First-principles data

At the PW91 level, CsLi3S2 (P-3m1) ((0001)-plane biaxial strain: -1%) shows a hole mass (harmonic mean over directions) of 2.598 m_e. At the GGA-PBEsol level, InGaN2 (Cm) (-3% uniaxial strain along [001]) shows a hole mass (harmonic mean over directions) of 0.256 m_e, an energy relative to the unstrained cell of 9.034 meV/atom and a uniaxial stress, positive in tension of -6.929 GPa. At the GGA-PBEsol level, Ga4Al4As7Sb (Pm) (under uniaxial strain of -3% in the [001] direction, other dimensions fixed) shows a hole mass (harmonic mean over directions) of 0.158 m_e, an energy relative to the unstrained cell of 9.387 meV/atom and a uniaxial stress, positive in tension of -4.233 GPa. According to PBEsol+D3(BJ), SnSiO4 (Cmmm) has a hole mass (harmonic mean over directions) of 1.348 m_e. According to rev-vdW-DF2, WMo3Te8 (Pmm2) (remark: doubtful) has a hole mass (harmonic mean over directions) of 1.535 m_e. At the r²SCAN level, ScInO3 (R32) (remark: doubtful) shows a hole mass (harmonic mean over directions) of 1.429 m_e. At the GGA-PBE level, NaBiO2 (P2_1/m) (remark: doubtful) shows a hole mass (harmonic mean over directions) of 2.509 m_e. At the r²SCAN level, Sc2InGaO6 (Cm) (uniaxial strain ∥ [010]: -1.5%) shows a hole mass (harmonic mean over directions) of 2.401 m_e. At the DFT-LDA level, Pb3HfZr2O9 (P3m1) ((0001)-plane biaxial strain: +3%) (remark: doubtful) shows a hole mass (harmonic mean over directions) of 1.781 m_e. According to GGA-PBE, Sn3HfTi2O9 (P4mm) has a hole mass (harmonic mean over directions) of 0.561 m_e. According to GGA-PBE, TlBiTeSe (C2/m) has a hole mass (harmonic mean over directions) of 0.182 m_e. At the GGA-PBE level, GaAlS3 (Cc) shows a hole mass (harmonic mean over directions) of 1.444 m_e.